Computed values

ωB97M-V//r2SCAN+rVV10 predicts that the reaction Mg(C5H5)2(g) + H* → MgC5H5* + C5H6(g) (exchange with a surface group; the molecule's C atom bonds to the surface group's H atom, and the rest of the molecule stays on the surface) at a surface N atom on hydrogen-terminated In0.25Ga0.75N(000-1) surface (three out of four top-layer atoms carry H, 1.11 nm² simulation cell) (remark: not checked against measurements; one random arrangement of the alloy) has a precursor-state adsorption energy before reaction (negative = bound) of -1.30 eV, a reaction energy after desorption of the gaseous product, relative to the separated reactants of 0.05 eV, a ΔE_rxn from the separated reactants to the adsorbed products, prior to desorption of -0.47 eV and a desorption energy of the gas-phase product of 0.52 eV. r2SCAN+rVV10 predicts that P42/nmc tetragonal Hf0.5Zr0.5O2, Sc on 6.25% of cation sites, compensating O vacancies on 1.56% of O sites (film constrained in plane to the (111) net of the polar phase, biaxially strained by +3%, own lowest-energy orientation, alloy modeled by one Hf15Zr15Sc2O63 SQS) (remark: the tetragonal cell is distorted, and is tetragonal only on average) has a mean Z* of Sc of 3.89 e, a mean Z* of Hf of 5.19 e, a mean Z* of Zr of 5.28 e and a mean Z* of O of -2.62 e. detailed balance with unit sticking on rev-vdW-DF2 predicts that Al(CH3)F2 adsorbed on the Al/Ir-terminated IrAl(110) surface (remark: this method missed its lab check on binding energies) has a common logarithm of the desorption rate coefficient k_des in s⁻¹ at 200 °C of -3.1, a common logarithm of the desorption rate coefficient k_des in s⁻¹ at 300 °C of 0.5 and a common logarithm of the desorption rate coefficient k_des in s⁻¹ at 400 °C of 3.0. HSE06 hybrid DFT gives a Na interstitial defect in tetragonal barium titanate in P4mm, #99 (remark: the perfect host is probably unstable at 0 K) a d_min(Na–O), q = +1 of 2.06 Å.